First-principles data

[DFT (LDA)] bilayer of α-In2Se3-type In2S3 (fourfold side down) on α-In2Se3-type In2S3 (fourfold side up) in AcBbA AbBcA stacking, under a normal load of 8 GPa, stacking sequence read from the bottom, uppercase = anion (remark: not checked against measurements; a layer's own planes slip at some shifts, so it may keep its form only by symmetry): energy (enthalpy) relative to AcBbA BcCaB stacking = 566.97 meV per unit cell, spacing of the atomic planes bounding the van der Waals gap = 3.024 angstrom